Within r2SCAN+rVV10, Co_5 on the (101) face of α-cristobalite SiO2, single silanol number 4.9 OH/nm² (most stable three-dimensional or standing geometry) is found to have a minimum intra-cluster Co-Co bond length of 2.26 Å, a nearest-neighbour distance to surface O of 2.03 Å, a Bader net charge on the supported cluster (positive = electron-deficient) of 0.13 e, a Hirshfeld net spin population N↑ − N↓ of the cluster of 11.0 Bohr magnetons and an E_adh, frozen free-cluster reference (positive = bound) of 1.58 eV.
Co_2 cluster on the clean IrO2(110) surface (most stable horizontal arrangement) was studied in r2SCAN+rVV10 (remark: the thin slab distorts), where its minimum intra-cluster Co-Co bond length equals 2.68 Å, its nearest-neighbour distance to surface O equals 1.86 Å, its Bader net charge on the supported cluster (positive = electron-deficient) equals 1.56 e, its Hirshfeld net spin population N↑ − N↓ of the cluster equals 5.2 Bohr magnetons and its E_adh, frozen free-cluster reference (positive = bound) equals 7.13 eV.